compound & space group & case & method & remark & result \\
\hline
ordered Ge$_{0.5}$Sn$_{0.5}$Cl$_2$ & - & 2D slab & WC & - & calculated smallest direct gap 2.758 eV \\
calcium ruthenium trioxide (CaRuO$_3$) & Imma & - & HSEsol & - & maximum spin magnetic moment on a single atom 1.157 μ_B \\
TiNbSi$_2$ & Immm & - & PET-MAD-S 1.6 (machine-learned potential) & without LO-TO splitting & highest-frequency Γ mode without LO–TO splitting 375 cm⁻¹ \\
α-cristobalite silica & - & -1.5% [001] uniaxial strain & MACE-MPA-0+D3(BJ) (machine-learned potential) & - & elastic strain energy 0.510 meV/atom; applied uniaxial stress (σ > 0 for tension) -0.770 GPa \\